Computed values

Crystal, Symmetry, System, Functional, Remark, Result
HfO2, Pca21, "N-C pair (N_{O}–C_{O}), charge 0, spin 1/2, on the O site with 4 Hf at a mean 2.18 Å and the O site with 4 Hf at a mean 2.18 Å, about C1 symmetry, nucleus: Hf with 6 O at 2.02 to 2.25 Å and 1 N at 2.53 Å, 3.6 Å from the atom with the most spin", HSE, the electron may be partly the host's own; the isotropic part lacks core polarization, isotropic hyperfine coupling constant of ¹⁷⁷Hf 30.4 MHz; ¹⁷⁷Hf anisotropic hyperfine parameter b (A∥ = a + 2b) 2.72 MHz
"(0001) face of low quartz (α-SiO2), terminated by geminal silanols at 9.7 per nm²", -, "Cl atom (bonded to In; one of 3 alike) of intact adsorbed InCl3, surface coverage 0.70 nm⁻²", r2SCAN on r2SCAN+rVV10 geometries, -, "ground-state Bader charge of Cl -0.58 e; Cl Bader charge (core-hole state, incl. hole charge) 0.11 e; extra electrons in the adsorbate's Bader volumes with the core hole relative to the ground state (overestimate of charge transfer) 0.09; spread of initial-state Cl 2p3/2 binding-energy shifts over like sites (maximum minus minimum) 0.22 eV"